According to r2SCAN on HSE06 geometries, a pair made of a Zn substitutional on Al and a Hf substitutional on Al (Zn(Al)–Hf(Al)) in sapphire (aluminum(III) oxide) (charge +1, spin 1/2, about C1 symmetry, nucleus: O with 4 Al at 1.86 to 1.99 Å, 2.4 Å from the atom with the most spin) (remark: HSE06, which gave the structure, may spread the hole too far) has a ¹⁷O quadrupole coupling constant of 2.51 MHz and a Voronoi spin population of the atom of 0.079 electrons. At the DFT (PBEsol) level, a 6-atom Zn cluster on bare InP(110) (lowest form found, unreacted with the surface) (remark: the same calculation in r2SCAN+rVV10 missed its lab check; the intact adatom is only metastable) shows an Eb = [n E_adatom/slab − E_cluster/slab − (n − 1) E_slab]/n of 0.09 eV and a dissociation energy for loss of one atom as an isolated adatom of 0.24 eV. According to CCSD(T)//ωB97X-D3(BJ), ion-pair production in the gas phase (e + ZnCl(OAc) → Zn(OAc)⁺ + Cl⁻ + e) (remark: not checked against measurements) has a thermochemical reaction threshold ΔE(0 K) of 8.91 eV. According to rev-vdW-DF2, the reaction CH3CHCH2* → CH2CHCH2* + H* on Pt(111) has a d(C–H) at the transition state for the bond being cleaved of 1.53 Å, a modulus of the imaginary harmonic frequency of the transition structure on a rigid slab of 808 cm^-1, a net adsorbate charge at the transition state from Bader analysis of 0.19 e and a ZPVE correction to the forward barrier height of -0.14 eV.